Task: estimate the HISS result for RhIn2 (space group P-62m).
Answer: DOS within ~0.2 eV of E$_F$ 0.212 states/eV per atom

Task: estimate the HSE result for a (10$\bar{1}$0)-oriented surface of Zn$_2$Al$_7$ (space group P$\bar{3}$1m, #162) (slab thickness = 8.5 Å).
Answer: vacuum work function 3.8 eV

Q: What does HSE give for the (10-10) surface of Ti3Ir2Ge3 (space group P-62m) (12.2 Å film) (remark: doubtful: it includes the strain energy of another functional's geometry)?
A: The specific surface energy is 2.2 J m-2.

Q: What does GGA-PBEsol give for a (101)-oriented surface of Ti$_4$Ru$_5$Ge (space group P4/mmm, #123) (slab thickness = 6.0 Å)?
A: The DOS within ~0.2 eV of E$_F$ is 0.565 states/eV per atom.